| Crystal | Case | Functional | Remark | Result |
|---|---|---|---|---|
| bare TiN(100) | reaction [C6H6N]* + Ru(cymene)(chd) → [C6H6N]Ru(cymene)* + chd (Ru(cymene)(chd) = (1,3-cyclohexadiene)(p-cymene)ruthenium) at a full inhibitor layer of aniline (bound by aniline → C6H6N* + ½ H2; 4.5 per nm²), less one molecule per cell,, 1.78 nm² cell, gas at 10 Pa | transition-state theory on rev-vdW-DF2//r2SCAN+rVV10 | not checked against measurements; a spectator ligand has slipped on or left its metal; an unconfirmed saddle; its electronic state is in doubt; with estimated vibrations | Arrhenius activation energy E_a with the adsorbed state as initial state, T = 250 °C 2.74 eV; log10 k_fwd (k_fwd in s⁻¹, adsorbed reactant) at 250 °C -13.8 |
| aminated m-HfO2(001) with 3.8 bridging NH2/nm² and 3.8 bridging OH/nm² | reaction O-H* + MoF6 → O-MoF5* + HF, 1.06 nm² supercell, gas pressure 10 Pa | transition-state theory on HSE06-D3(BJ)//r2SCAN+rVV10 | r2SCAN+rVV10 missed its lab check on sticking probabilities; a lower path may exist; the slab has a lower form | log10 of the reverse rate constant in s⁻¹ at 250 °C 9.8; log10 of the reaction probability per impingement at T = 250 °C -0.7 |
| amorphous MoO3 with 4.1 OH/nm² (model of the native oxide on Mo) | tetrakis(dimethylamido)hafnium adsorbed on a full inhibitor layer of 3-hexyne (bound by hexyne + H* → C6H11*; 2.7 per nm²), less one molecule per cell,, 1.46 nm² supercell, gas pressure 10 Pa | transition-state theory on rev-vdW-DF2//r2SCAN+rVV10 | not checked against measurements; one patch of a glass that a learned potential made; with estimated vibrations | log10 θ_eq of the intact molecule at 250 °C, neglecting reactions -7.0 |
| pristine Cu(111) | reaction Ru(tmm)(CO)3 → Ru(tmm)(CO)2* + CO* (Ru(tmm)(CO)3 = tricarbonyl(trimethylenemethane)ruthenium) at a full inhibitor layer of butylphosphonic acid (bound by BuPO3H2 → PC4H10O3* + ½ H2; 5.4 per nm²), 1.48 nm² supercell, gas pressure 10 Pa | transition-state theory on rev-vdW-DF2//r2SCAN+rVV10 | not checked against measurements; a higher saddle may lie on the way; a surface atom is drawn up, over an unknown barrier; an unconfirmed saddle; the inhibitors move aside, over an unknown barrier; with estimated vibrations | log10 k_fwd (k_fwd in s⁻¹, adsorbed reactant) at 250 °C -17.2 |
| pristine Ru(0001) | reaction Ru(tmm)(CO)3 → C7H5O3Ru* + H* (by C-H scission; Ru(tmm)(CO)3 = tricarbonyl(trimethylenemethane)ruthenium) at a full inhibitor layer of (dimethylamino)dimethyl(octyl)silane (bound by SiMe2(nOct)(NMe2) → SiC12H28N* + ½ H2; 1.9 per nm²), A = 1.57 nm² per cell | r2SCAN+rVV10 | not checked against measurements; an unconfirmed saddle | transition-state energy referenced to the reactants at infinite separation -0.11 eV; E_TS − E_IS, with the adsorbed state as initial state (IS) 0.89 eV; increase in TS energy caused by the inhibitor, relative to the uninhibited surface, each at its best site 3.52 eV |
| amorphous TiO2 (4.1 OH/nm²) after O-H* + RuCp2 → O-Ru(C5H5)* + CpH | reaction Ru(C5H5)* + H2 → RuH* + CpH, A = 1.46 nm² per cell | HSE06-D3(BJ)//r2SCAN+rVV10 | not checked against measurements; a structure isn't fully relaxed; one patch of a glass that a learned potential made; the reference surface relaxed to a lower form | overall energy change of reaction from isolated reactants to isolated products 3.18 eV |
| pristine W(110) | reaction C4H9S* + NH3 → BuSH + NH2* at a full inhibitor layer of butanethiol (bound by BuSH → C4H9S* + ½ H2; 6.1 per nm²), A = 1.48 nm² per cell | rev-vdW-DF2//r2SCAN+rVV10 | r2SCAN+rVV10 missed its lab check on layers' densities and losses | transition-state energy referenced to the reactants at infinite separation 1.24 eV; reaction energy from the separated reactants to the adsorbed products 0.56 eV; overall energy change of reaction from isolated reactants to isolated products 1.57 eV; byproduct desorption energy, E_des 1.02 eV |
| non-crystalline SiO2 with 4.1 surface OH groups per square nanometer | reaction [C6H5O3P]H* + MoO2Cl2 → [C6H5O3P]MoO2Cl* + HCl at a full inhibitor layer of phenylphosphonic acid (bound by PhPO3H2 + OH* → PC6H6O3* + H2O; 3.4 per nm²), less one molecule per cell,, 1.45 nm² supercell, gas pressure 10 Pa | transition-state theory on rev-vdW-DF2//r2SCAN+rVV10 | not checked against measurements; one patch of a glass that a learned potential made; the slab has a lower form; with estimated vibrations | Arrhenius activation energy E_a with the adsorbed state as initial state, T = 400 °C 1.00 eV; log10 k_fwd (k_fwd in s⁻¹, adsorbed reactant) at 400 °C 5.8; log10 of the reaction probability per impingement at T = 400 °C -3.8 |
| hydroxylated hexagonal La2O3(0001), with 10.0 OH per nm² | reaction O-H* + Ru(tmm)(CO)3 → O-Ru(CO)3(tmm·H)* (Ru(tmm)(CO)3 = tricarbonyl(trimethylenemethane)ruthenium), 1.20 nm² cell | ωB97M-V//r2SCAN+rVV10 | not checked against measurements; the slab has a lower form; the surface has many forms, and lower ones may exist | reaction energy from the separated reactants to the adsorbed products -0.12 eV |
| Si(110), with one H on each top Si atom | Ge2H6 adsorbed, 1.25 nm² cell | transition-state theory on ωB97M-V//r2SCAN+rVV10 | not checked against measurements | log10 k_des (k_des in s⁻¹) for desorption of the intact molecule at 150 °C 12.8 |
| bare amorphous Al2O3 | reaction Ru(tmm)(CO)3 → RuC7H6O3* (in which its C bonds to the surface's O; Ru(tmm)(CO)3 = tricarbonyl(trimethylenemethane)ruthenium), 1.11 nm² cell | rev-vdW-DF2//r2SCAN+rVV10 | r2SCAN+rVV10 missed its lab check on barriers; one patch of a glass that a learned potential made | transition-state energy referenced to the reactants at infinite separation -0.51 eV |
| wz-CoO(0001) with 5.7 bridging OH nm⁻², as a model of the native oxide on cobalt | reaction O-H* + Mo(PhEt)2 → O-Mo(PhEt)(PhEt·H)* (Mo(PhEt)2 = bis(ethylbenzene)molybdenum), 1.40 nm² supercell, gas pressure 10 Pa | transition-state theory on optB88-vdW//r2SCAN+rVV10 | r2SCAN+rVV10 missed its lab check on sticking probabilities; a lower path may exist; this method nearly closes the oxide's gap; with estimated vibrations | log10 k_fwd (k_fwd in s⁻¹, adsorbed reactant) at 250 °C -2.2 |